Computed values

rhombohedral Ca1 Y1 (R-3m); r²SCAN+rVV10 (remark: the magnetic order is undecided); total magnetic moment per atom: 0.32 Bohr magnetons per atom
monoclinic Nb1 Te4 Zr1 (C2/m); r2SCAN meta-GGA (remark: the magnetic order is undecided); total magnetic moment per atom: 0.00 Bohr magnetons per atom
rhombohedral Sm1 Te2 Tl1 (R-3m); r²SCAN+rVV10 (remark: 4f moments left out); total magnetic moment per atom: 0.00 Bohr magnetons per atom
tetragonal Si2 Sr3 (P4_32_12); r2SCAN meta-GGA; total magnetic moment per atom: 0.00 Bohr magnetons per atom